- β1-AlCu$_{3}$, biaxial ε$_{∥}$ = +2%, (111) plane: PET-OMat-S (machine-learned potential) lowest optical phonon at the zone centre (negative if imaginary) 136.1 cm⁻¹
- wurtzite cadmium(II) telluride: CHGNet 0.3.0 (machine-learned potential) lowest optical phonon at the zone centre (negative if imaginary) 15.86 cm⁻¹